Simulation summary

Task: estimate the optPBE-vdW result for Zn4SSe2Te (C222).
Answer: calculated band gap 1.24 eV

Task: estimate the MACE-MPA-0 (machine-learned potential) result for Co5Ni2Ge4 (P3m1).
Answer: formation energy -0.15 eV per atom